crystal; symmetry; system; method; Be–Se nearest-neighbour bond length for charge +2 [Å]; displacement of Be from the lattice site in charge state +2 [Å]
MgZnSe2; P-4m2; beryllium dopant on a magnesium site (Be_Mg), alloy with an ordered atomic arrangement; DD-RSH-CAM; 2.17; 0.26